Computed values

DFT-r2SCAN predicts that an In atom (bonded to 5 O; 3.49 Å from the defect) at an O vacancy holding one H (charge -1; as H on metal; the missing O was bonded to 2 In and 1 Ga; nearest metals Ga at 1.7 Å, In at 2.6 Å, Ga at 3.2 Å, Zn at 3.3 Å and In at 3.5 Å) in amorphous InGaZnO4 of low density (4.75 g/cm³) (remark: not checked against measurements; a learned potential made the glass; it may ionize in a larger cell; metals trap two of the electrons, and in HSE06 such forms are almost never as stable as charge +1; without the cell's charged background, about 0.2 eV higher per unit of positive charge; with the core hole its sign may differ) has an initial-state In 1s binding-energy shift (relative to its element's mean in the defect-free film) of 0.16 eV and an initial-state In 1s binding-energy shift (relative to the same atom without the defect) of 0.12 eV.

DFT-r2SCAN predicts that an In atom (bonded to 6 O; 3.83 Å from the defect) at an O vacancy (charge +2; the missing O was bonded to 3 In; nearest metals In at 2.1 Å, In at 2.4 Å, In at 2.5 Å, Ga at 3.1 Å and Zn at 3.5 Å) in In-Ga-Zn oxide (amorphous, 5:1:3 metal atomic ratio) (remark: not checked against measurements; a learned potential made the glass; without the cell's charged background, about 0.2 eV higher per unit of positive charge; with the core hole its sign may differ) has an initial-state In 1s binding-energy shift (relative to its element's mean in the defect-free film) of 0.08 eV and an initial-state In 1s binding-energy shift (relative to the same atom without the defect) of 0.32 eV.

DFT-r2SCAN predicts that an In atom (bonded to 5 O; 3.53 Å from the defect) at an O vacancy (charge +2; the missing O was bonded to 3 In and 1 Ga; nearest metals In at 2.2 Å, Ga at 2.3 Å, In at 2.3 Å, In at 2.8 Å and Ga at 3.1 Å) in a-In-Ga-O (cation ratio In:Ga = 3:1) (remark: not checked against measurements; a learned potential made the glass; without the cell's charged background, about 0.2 eV higher per unit of positive charge; with the core hole its sign may differ) has an initial-state In 1s binding-energy shift (relative to its element's mean in the defect-free film) of 0.46 eV and an initial-state In 1s binding-energy shift (relative to the same atom without the defect) of 0.26 eV.

DFT-r2SCAN predicts that an In atom (bonded to 5 O and 1 H; to 6 O without the defect; 1.93 Å from the defect) at an O vacancy holding one H (charge -1; as H on metal; the missing O was bonded to 2 In and 2 Ga; nearest metals Ga at 1.8 Å, Ga at 2.2 Å, In at 2.3 Å, In at 2.3 Å and Ga at 3.4 Å) in amorphous In-Ga-Zn oxide (In:Ga:Zn = 4:1:1) (remark: not checked against measurements; a learned potential made the glass; the structure isn't a minimum in HSE06; it may ionize in a larger cell; metals trap two of the electrons, and in HSE06 such forms are almost never as stable as charge +1; without the cell's charged background, about 0.2 eV higher per unit of positive charge; with the core hole its sign may differ) has an initial-state In 1s binding-energy shift (relative to its element's mean in the defect-free film) of -0.10 eV and an initial-state In 1s binding-energy shift (relative to the same atom without the defect) of 0.23 eV.